DFT results

We ran r2SCAN with HSE06 band edges on an interstitial aluminum atom in cubic SrTiO3 (space group Pm-3m, #221) (in the growth that favours it most, with chemical potentials relative to the elements of -0.56 eV for Al) (remark: a lower state may be missing; not checked against measurements) and found that its formation energy with Fermi level at valence band top (charge +3) is -5.71 eV and its formation energy with Fermi level in mid gap is -0.71 eV. We ran r2SCAN+rVV10 with HSE06 band edges on an interstitial aluminum atom in α-GeSe (in the growth that favours it most, with chemical potentials relative to the elements of -1.81 eV for Al) (remark: a lower state may be missing; not checked against measurements) and found that its formation energy with Fermi level at valence band top (charge +3) is 0.92 eV, its formation energy with Fermi level at valence band top (charge +2) is 1.76 eV, its formation energy with Fermi level at valence band top (charge +1) is 1.87 eV and its formation energy with Fermi level in mid gap is 2.55 eV. When a gallium-on-boron substitution in hexagonal BN (in the growth that favours it most, with chemical potentials relative to the elements of -0.39 eV for Ga and -1.77 eV for B) is calculated with r2SCAN+rVV10 with HSE06 band edges (remark: not converged with the cell's size; not checked against measurements), the formation energy with Fermi level at valence band top (charge 0) is 3.05 eV, the formation energy with Fermi level at valence band top (charge -1) is 7.77 eV, the formation energy with Fermi level at valence band top (charge -2) is 12.31 eV and the formation energy with Fermi level in mid gap is 3.05 eV. When an interstitial chromium atom in m-HfO2 (in the growth that favours it most, with chemical potentials relative to the elements of 0 eV for Cr) is calculated with r2SCAN with HSE06 band edges (remark: a lower state may be missing; the defect may not keep this charge in a larger cell; an unsure finite-size correction; not checked against measurements), the formation energy with Fermi level at valence band top (charge +6) is -6.92 eV. We ran DFT-HSE06 on a platinum-on-aluminum substitution in wurtzite AlN (space group P63mc, #186) (with the pure elements as reservoirs) (remark: a hybrid suits this metal reservoir poorly; not checked against measurements) and found that its formation energy with Fermi level at valence band top (charge -2) is 14.09 eV and its formation energy with Fermi level at valence band top (charge -3) is 18.40 eV. When F on Si's site in diamond cubic Si (space group Fd-3m) (in the growth that favours it most, with chemical potentials relative to the elements of -4.24 eV for F and 0 eV for Si) is calculated with r2SCAN with HSE06 band edges (remark: an unsure finite-size correction; not checked against measurements), the formation energy with Fermi level at valence band top (charge -3) is 8.33 eV. When a silicon-on-germanium substitution in rutile GeO2 (space group P42/mnm, #136) (in the growth that favours it most, with chemical potentials relative to the elements of -3.61 eV for Si and 0 eV for Ge) is calculated with r2SCAN with HSE06 band edges (remark: not checked against measurements), the formation energy with Fermi level at valence band top (charge +1) is 0.48 eV, the formation energy with Fermi level at valence band top (charge 0) is 0.70 eV and the formation energy with Fermi level in mid gap is 0.70 eV. We ran r2SCAN with HSE06 band edges + a hydrogenic model with r2SCAN's band mass on an arsenic-on-silicon substitution in beta-SiC (in the growth that favours it most, with chemical potentials relative to the elements of 0 eV for As and -0.59 eV for Si) (remark: not checked against measurements) and found that its formation energy with Fermi level at valence band top (charge 0) is 2.25 eV. We ran r2SCAN with HSE06 band edges on vanadium (V, which isn't a vacancy) on In's site in ZnInGaO4 (space group R3m) (in the growth that favours it most, with chemical potentials relative to the elements of -3.46 eV for V and -1.26 eV for In) (remark: not checked against measurements) and found that its formation energy with Fermi level at valence band top (charge +2) is -3.02 eV, its formation energy with Fermi level at valence band top (charge +1) is -1.62 eV, its formation energy with Fermi level at valence band top (charge 0) is 0.65 eV and its formation energy with Fermi level in mid gap is -0.11 eV. We ran r2SCAN+rVV10 with HSE06 band edges + a hydrogenic model with r2SCAN's band mass on interstitial Cu in rhombohedral Sb2Te3 (space group R-3m) (in the growth that favours it most, with chemical potentials relative to the elements of 0 eV for Cu) (remark: an unsure finite-size correction; a lower state may be missing; not checked against measurements) and found that its formation energy with Fermi level at valence band top (charge 0) is 0.93 eV. When an interstitial phosphorus atom in beta-MoSi2 (space group P6222, #180) (in the growth that favours it most, with chemical potentials relative to the elements of -0.27 eV for P) is calculated with r2SCAN with HSE06 band edges + a hydrogenic model with r2SCAN's band mass (remark: an unsure finite-size correction; a lower state may be missing; not checked against measurements), the formation energy with Fermi level at valence band top (charge 0) is 7.68 eV. When a silicon-on-indium substitution in zincblende InAs (in the growth that favours it most, with chemical potentials relative to the elements of -0.14 eV for Si and -0.64 eV for In) is calculated with r2SCAN+rVV10 with HSE06 band edges (remark: not checked against measurements), the formation energy with Fermi level at valence band top (charge +1) is -0.13 eV and the formation energy with Fermi level in mid gap is 0.08 eV. We ran DFT-HSE06 on a boron-on-oxygen substitution in triclinic ordered Hf0.5Zr0.5O2 (space group P-1, #2) (an ordered alloy, on the 2i site with 1 Hf + 2 Zr + 1 O neighbours at a mean 2.20 Å, with the pure elements as reservoirs) (remark: not checked against measurements) and found that its formation energy with Fermi level at valence band top (charge +3) is -3.06 eV, its formation energy with Fermi level at valence band top (charge +1) is 4.31 eV, its formation energy with Fermi level at valence band top (charge -1) is 13.43 eV and its formation energy with Fermi level at valence band top (charge -3) is 22.86 eV. We ran r2SCAN+rVV10 with HSE06 band edges on an interstitial arsenic atom in CdI2-type HfS2 (in the growth that favours it most, with chemical potentials relative to the elements of 0 eV for As) (remark: a lower state may be missing; not checked against measurements) and found that its formation energy with Fermi level at valence band top (charge +1) is 1.47 eV and its formation energy with Fermi level at valence band top (charge -1) is 4.59 eV. We ran r2SCAN with HSE06 band edges + a hydrogenic model with r2SCAN's band mass on an interstitial aluminum atom in orthorhombic Ta3N5 (with chemical potentials relative to the elements of -2.24 eV for Al) (remark: a lower state may be missing; not checked against measurements) and found that its formation energy with Fermi level at valence band top (charge +2) is -0.71 eV, its formation energy with Fermi level at valence band top (charge +1) is 1.55 eV and its formation energy with Fermi level at valence band top (charge 0) is 3.82 eV. When a molybdenum-on-tungsten substitution in monoclinic WO3 (space group P21/c, #14) (in the growth that favours it most, with chemical potentials relative to the elements of -4.98 eV for Mo and -5.96 eV for W) is calculated with r2SCAN with HSE06 band edges (remark: not converged with the cell's size; a lower state may be missing; not checked against measurements), the formation energy with Fermi level at valence band top (charge -2) is 5.81 eV. We ran r2SCAN with HSE06 band edges on Y on Al's site in zinc-blende AlP (space group F-43m) (in the growth that favours it most, with chemical potentials relative to the elements of -3.71 eV for Y and -1.45 eV for Al) (remark: not checked against measurements) and found that its formation energy with Fermi level at valence band top (charge 0) is 2.31 eV and its formation energy with Fermi level in mid gap is 2.31 eV. We ran r2SCAN with HSE06 band edges on a nitrogen-on-sulfur substitution in zincblende CdS (in the growth that favours it most, with chemical potentials relative to the elements of -1.03 eV for N and -1.61 eV for S) (remark: not checked against measurements) and found that its formation energy with Fermi level at valence band top (charge +3) is 2.68 eV, its formation energy with Fermi level at valence band top (charge +2) is 2.86 eV, its formation energy with Fermi level at valence band top (charge 0) is 3.65 eV, its formation energy with Fermi level at valence band top (charge -1) is 4.32 eV and its formation energy with Fermi level in mid gap is 3.27 eV. When Au on Ga's site in zinc-blende GaAs (space group F-43m) (in the growth that favours it most, with chemical potentials relative to the elements of 0 eV for Au and -0.83 eV for Ga) is calculated with r2SCAN with HSE06 band edges (remark: the defect may not keep this charge in a larger cell; not checked against measurements), the formation energy with Fermi level at valence band top (charge +1) is 1.64 eV. When a magnesium-on-aluminum substitution in alpha-Al2O3 (in the growth that favours it most, with chemical potentials relative to the elements of -5.14 eV for Mg and -6.62 eV for Al) is calculated with r2SCAN with HSE06 band edges + a polaron self-interaction correction (remark: not checked against measurements), the formation energy with Fermi level at valence band top (charge 0) is 2.08 eV. When an yttrium-on-tantalum substitution in B-Ta2O5 (in the growth that favours it most, with chemical potentials relative to the elements of -9.06 eV for Y and -8.07 eV for Ta) is calculated with r2SCAN with HSE06 band edges + a polaron self-interaction correction (remark: not checked against measurements), the formation energy with Fermi level at valence band top (charge -1) is 5.70 eV. When a zinc-on-lanthanum substitution in hexagonal La2O3 (space group P-3m1, #164) (in the growth that favours it most, with chemical potentials relative to the elements of -2.18 eV for Zn and -7.53 eV for La) is calculated with r2SCAN with HSE06 band edges (remark: not checked against measurements), the formation energy with Fermi level at valence band top (charge +1) is 0.70 eV, the formation energy with Fermi level at valence band top (charge 0) is 2.35 eV, the formation energy with Fermi level at valence band top (charge -1) is 3.13 eV, the formation energy with Fermi level at valence band top (charge -2) is 8.01 eV, the formation energy with Fermi level at valence band top (charge -3) is 12.31 eV and the formation energy with Fermi level in mid gap is 0.49 eV. We ran r2SCAN+rVV10 with HSE06 band edges on a molybdenum-on-gallium substitution in zincblende GaSb (space group F-43m, #216) (in the growth that favours it most, with chemical potentials relative to the elements of -0.13 eV for Mo and -0.42 eV for Ga) (remark: an unsure finite-size correction; the defect may not keep this charge in a larger cell; not checked against measurements) and found that its formation energy with Fermi level at valence band top (charge -2) is 4.64 eV and its formation energy with Fermi level at valence band top (charge -3) is 6.08 eV. When an interstitial boron atom in alpha-Ga2O3 (in the growth that favours it most, with chemical potentials relative to the elements of -1.53 eV for B) is calculated with r2SCAN with HSE06 band edges (remark: a lower state may be missing; not checked against measurements), the formation energy with Fermi level at valence band top (charge +3) is -7.68 eV, the formation energy with Fermi level at valence band top (charge +1) is 1.04 eV and the formation energy with Fermi level in mid gap is -0.72 eV. When F on Se's site in wurtzite CdSe (space group P63mc) (in the growth that favours it most, with chemical potentials relative to the elements of -3.8 eV for F and -1.45 eV for Se) is calculated with r2SCAN+rVV10 with HSE06 band edges (remark: not checked against measurements), the formation energy with Fermi level at valence band top (charge +1) is -0.10 eV, the formation energy with Fermi level at valence band top (charge -1) is 3.17 eV and the formation energy with Fermi level in mid gap is 0.69 eV. We ran r2SCAN with HSE06 band edges on a lanthanum-on-silicon substitution in orthorhombic Si2ON2 (space group Cmc21, #36) (in the growth that favours it most, with chemical potentials relative to the elements of -4.06 eV for La and -1.6 eV for Si) (remark: not converged with the cell's size; not checked against measurements) and found that its formation energy with Fermi level at valence band top (charge 0) is 6.31 eV, its formation energy with Fermi level at valence band top (charge -1) is 8.37 eV, its formation energy with Fermi level at valence band top (charge -2) is 14.58 eV and its formation energy with Fermi level in mid gap is 5.06 eV. We ran r2SCAN with HSE06 band edges on a hafnium-on-beryllium substitution in α-BeO (in the growth that favours it most, with chemical potentials relative to the elements of -0.06 eV for Hf and -0.28 eV for Be) (remark: not converged with the cell's size; an unsure finite-size correction; not checked against measurements) and found that its formation energy with Fermi level at valence band top (charge +2) is -4.76 eV, its formation energy with Fermi level at valence band top (charge -3) is 32.87 eV, its formation energy with Fermi level at valence band top (charge -4) is 41.60 eV and its formation energy with Fermi level in mid gap is 4.80 eV. We ran r2SCAN with HSE06 band edges on a substitutional calcium dopant in α-Ge (in the growth that favours it most, with chemical potentials relative to the elements of -1.65 eV for Ca and 0 eV for Ge) (remark: an unsure finite-size correction; not converged with the cell's size; not checked against measurements) and found that its formation energy with Fermi level at valence band top (charge 0) is 3.55 eV, its formation energy with Fermi level at valence band top (charge -1) is 3.81 eV, its formation energy with Fermi level at valence band top (charge -2) is 4.00 eV and its formation energy with Fermi level in mid gap is 3.24 eV. We ran r2SCAN+rVV10 with HSE06 band edges on a hafnium-on-germanium substitution in cristobalite-like GeSe2 (space group I-42d, #122) (in the growth that favours it most, with chemical potentials relative to the elements of -3.79 eV for Hf and -0.06 eV for Ge) (remark: the defect may not keep this charge in a larger cell; not checked against measurements) and found that its formation energy with Fermi level at valence band top (charge -3) is 7.92 eV. When a germanium-on-indium substitution in c-In2O3 (on the 8a site with 6 O neighbours at a mean 2.18 Å, in the growth that favours it most, with chemical potentials relative to the elements of 0 eV for Ge and -0.51 eV for In) is calculated with r2SCAN with HSE06 band edges (remark: not checked against measurements), the formation energy with Fermi level at valence band top (charge +1) is -2.52 eV and the formation energy with Fermi level in mid gap is -1.22 eV. When an interstitial hydrogen atom in tetragonal ZrO2 (in the growth that favours it most, with chemical potentials relative to the elements of -0.71 eV for H) is calculated with r2SCAN with HSE06 band edges (remark: not checked against measurements), the formation energy with Fermi level at valence band top (charge +1) is -1.67 eV, the formation energy with Fermi level at valence band top (charge -1) is 6.33 eV and the formation energy with Fermi level in mid gap is 1.19 eV. When an interstitial carbon atom in FeSi-type RuSi (in the growth that favours it most, with chemical potentials relative to the elements of 0 eV for C) is calculated with r2SCAN with HSE06 band edges (remark: an unsure finite-size correction; a lower state may be missing; not checked against measurements), the formation energy with Fermi level at valence band top (charge +2) is 3.56 eV, the formation energy with Fermi level at valence band top (charge 0) is 4.20 eV and the formation energy with Fermi level in mid gap is 4.20 eV.